Calculations on ordered Ta1.5Nb0.5Rh2In (Amm2, #38) (ε_biax = -0.8% in the (010) plane) with OFR2 yield a DOS near EF (about ±0.2 eV) of 0.772 states/eV per atom.
Calculations on La3As2Te (Immm, #71) with HSE06 yield a bulk modulus B of 67 GPa.
Calculations on NaIrS2 (P3m1) with HSE06 yield an enthalpy of formation of -0.79 eV per atom.
Calculations on In4AlGaP4Sb2 (P1, #1) with HSE06 (remark: without LO-TO splitting) yield a highest optical phonon frequency at Γ of 415 cm^-1.